Sr2YSbO6 [R-3] / DFT-r2SCAN (remark: without LO-TO splitting) / highest zone-center phonon: 757 cm-1
CaLaSi₄ [P6/mmm, hexagonal] / DFT-r2SCAN / magnetic moment: 0.00 μB/atom
ZrTi₂Tc₂ [I4/mmm, tetragonal] / DFT (LDA) / density: 8.15 g/cm³ / states at Fermi level: 0.97 per eV per atom
WReFe [P3m1] / DFT-r2SCAN / largest atomic moment: 2.91 μB / magnetisation: 0.79 T / size of the spin polarisation at Fermi level: 21 % / lead of parallel spins over the best other order: 110 meV per magnetic atom
K₂LiYF₆ [Fm-3m, cubic] / DFT-HSE06 / electronic permittivity: 2.00 / lowest optical vibration at Γ: -59 cm⁻¹ / highest vibration at Γ, with the longitudinal shift: 505 cm⁻¹
K₂Cd₂Si₂O₇ [P-31m, trigonal] / r2SCAN with independent particles and HSE06's gap, at 589 nm / birefringence at 589 nm, if that lies below the direct gap: 0.005 / refractive index at 589 nm, if that lies below the direct gap: 1.75
SrTh₂N₂F₄ [I4/mmm, tetragonal], temperature: 300 / r2SCAN+rVV10 / lattice thermal conductivity in its best direction at 300 K by the Boltzmann equation in r2SCAN: 9.85 W/(m K) / lattice thermal conductivity in its worst direction at 300 K by the Boltzmann equation in r2SCAN: 3.16 W/(m K) / ratio of the best direction's lattice thermal conductivity to the worst's at 300 K by the Boltzmann equation in r2SCAN: 3.12 / mean lattice thermal conductivity with one isotope of each element at 300 K by the Boltzmann equation in r2SCAN: 7.63 W/(m K) / mean width of the phonons, as a share of their frequency, at 300 K by the Boltzmann equation in r2SCAN: 2.4 % / share of the lattice thermal conductivity that is tunnelling between modes at 300 K by the Boltzmann equation in r2SCAN: 4 %
tetragonal thallium indium diselenide [I4/mcm, tetragonal] / r2SCAN+rVV10 (remark: without LO-TO splitting) / highest zone-center phonon: 235 cm-1
ThPtGe [P6₃mc, hexagonal] / DFT-r2SCAN / calculated band gap: 0.00 eV
Cs2VOF5 [I4mm], gap: HSE06, wavelength: 589, thickness: 500 / DFT-PBEsol / calculated Kane energy of the transition across the least direct gap: 0.00 eV
rocksalt lithium chloride / DFT (LDA) / depth of absorption at 30.4 nm by TDDFT: 468.6 nm / depth of absorption at 58.4 nm by TDDFT: 10.0 nm / reflectance at 30.4 nm by TDDFT: 0.25 % / reflectance at 58.4 nm by TDDFT: 9.7 % / depth of absorption at 30.4 nm over that at 58.4 nm: 46.7
alpha-lithium iodate / r2SCAN+rVV10 / change of the mean refractive index with pressure: 26.92 10⁻³ per GPa / largest stress-optic coefficient: 8.92 per TPa / largest acousto-optic figure of merit for longitudinal sound: 21.8 10⁻¹⁵ s³/kg / largest Brillouin figure n⁷p²/ρv: 546.4 10⁻⁹ m² s/kg
ScZrN2 [P4/mmm] / DFT-r2SCAN / phonon-limited resistivity at 300 K along the best direction in r2SCAN: 10.14 μΩ cm / ratio of the highest to the lowest resistivity by direction in r2SCAN: 1.09 / phonon-limited resistivity at 77 K by Ziman's formula: 0.57 μΩ cm / rise of the phonon-limited resistivity with temperature at 300 K in r2SCAN: 0.48 % per K / Drude lifetime of the electrons at 300 K in r2SCAN: 10.3 fs / plasma energy in r2SCAN: 6.65 eV
ilmenite-type TlSbO₃ / DFT-HSE06 / calculated least direct gap: 3.51 eV
SrCu [P6₃/mmc, hexagonal] / DFT-r2SCAN / phonon-limited resistivity at 300 K along the best direction: 11.55 μΩ cm
Zr₃IrPt₂Ga₃ [P-62m, hexagonal] / DFT-r2SCAN / formation energy: -1.03 eV/atom